compound & case & functional & remark & vertical CTL (0 → -1) referenced to the VBM of a-InGaZnO$_{4}$ [eV] & reorganization energy in the final charge state, q = 0 → -1 [eV] & mass-weighted structural difference between the equilibrium geometries in charge states 0 and -1 [amu^½ Å] \\
\hline
substitutional indium (In_Si) near the interface in an amorphous SiO$_{2}$-on-InGaZnO$_{4}$ stack, both layers amorphous & a-SiO$_{2}$ side, 1.4 Å from interface 1, site with 4 O nearest neighbors & HSE06 & one site in one model; this method missed its lab check; includes rebonding & 2.68 & 2.00 & 10.6 \\